Within r2SCAN, V₂O₁₁S₂ [C2/c, No. 15] is found to have a shear modulus of 23 GPa and a Young's modulus of 57 GPa.
The (10-12) surface of Na2SO3 [P-3] was studied in r2SCAN, where its surface energy equals 0.43 J/m2.